r2SCAN+U run on O4 Ru1 V1 (I4_1md) finished: formation energy = -1.85 eV per atom
r2SCAN run on Co5 Si3 (Cmmm) finished: formation energy = -0.34 eV per atom
r2SCAN run on Si2 Sr1 V4 (Cmmm) finished: formation energy = -0.14 eV per atom
r2SCAN run on Fe7 H3 Nb2 Ta4 (R32) finished: formation energy = -0.06 eV per atom
r2SCAN run on Sr2Zr2N2S3 (C2/m) finished: formation energy = -2.03 eV per atom
r2SCAN+rVV10 run on H2 N2 O4 Si3 (C2/c) finished: formation energy = -2.02 eV per atom
r2SCAN run on Bi1 In1 (F-43m) finished: formation energy = -0.09 eV per atom
r2SCAN run on Pd1 Rh1 Sn1 (Pnma) finished: formation energy = -0.46 eV per atom
r2SCAN+rVV10 run on Cd1 Mn2 Sn1 (I4/mmm) finished: formation energy = 0.01 eV per atom
r2SCAN+U run on Ba1 O6 U2 (Pnma) finished: formation energy = -3.53 eV per atom
r2SCAN+rVV10 run on Ge1 Pd1 S6 Sb2 (P-1) finished: formation energy = -0.34 eV per atom
r2SCAN+rVV10 run on Au3 S3 Y1 (Im-3) finished: formation energy = -0.82 eV per atom
r2SCAN run on Be1 Co6 Si12 (Cm) finished: formation energy = -0.28 eV per atom
r2SCAN+rVV10 run on Ge1 Mo1 O5 (Cc) finished: formation energy = -1.94 eV per atom
r2SCAN run on Fe1 O6 Sr2 W1 (P2_1/c) finished: formation energy = -2.67 eV per atom
r2SCAN+rVV10 run on Bi1 Sb1 Se4 (P-1) finished: formation energy = -0.29 eV per atom
r2SCAN run on Y2CuHfO6 (P21/c) finished: formation energy = -3.21 eV per atom
r2SCAN+rVV10 run on Au2 Sb1 V1 (P-1) finished: formation energy = -0.07 eV per atom
r2SCAN+rVV10 run on As3 W2 (C2/m), without spin polarization finished: formation energy = -0.06 eV per atom
r2SCAN run on Ba2Sc2Se5 (Ima2) finished: formation energy = -2.11 eV per atom
r2SCAN+U run on Be1 Mn1 O2 (I-42d) finished: formation energy = -2.45 eV per atom
r2SCAN+rVV10 run on Cu2 Ni3 S4 (P321) finished: formation energy = -0.38 eV per atom
r2SCAN run on Mo1 O1 (I4_132) finished: formation energy = -1.52 eV per atom
HSE06 run on Co1 O4 Pd1 Sr2 (I4/mmm) finished: formation energy = -1.93 eV per atom